Simulation summary

| Formula | Space group | System | Method | Mean relative phonon linewidth at 300 K (BTE, machine-learning potential) [%] |
|---|---|---|---|---|
| Rb2AgTaTe4 | P-1 | temperature: 300 | Boltzmann equation in PET-MAD, on a structure that the potential relaxed and DFT didn't | 8.12 |